Computed values

the reaction Sc(N(CH3)2)3* → Sc(N(CH3)2)2* + N(CH3)2* on Al/Sc-terminated Al3Sc(111) precovered with 10.3 H per nm², 2.03 nm² cell; rev-vdW-DF2; dTS(Sc-N), breaking bond: 3.26 Å; ν‡ (magnitude of the imaginary frequency, fixed slab): 40 1/cm; net Bader charge of the adsorbate at the transition state: -0.33 e; zero-point energy contribution to the forward activation barrier: 0.00 eV
reaction Sc(Me-amd)Cp2* → ScCp2* + Me-amd* on Sc/Si-terminated ScSi(010) (axes c < a < b), Me-amd: N,N'-dimethylacetamidinate; rev-vdW-DF2; dTS(Sc-N), breaking bond: 2.65 Å; ν‡ (magnitude of the imaginary frequency, fixed slab): 107 1/cm; net Bader charge of the adsorbate at the transition state: -0.96 e; zero-point energy contribution to the forward activation barrier: -0.01 eV